O vacancy with added NH near the a-Al2O3/a-SiO2 interface, 0.6 Å into the amorphous Al2O3 from interface 1 by DFT-HSE06 (remark: one site in one model; the glass itself may hold the carrier; this method missed its lab check) => E_t − E_v (+2/+1), a-Al2O3 0.22 eV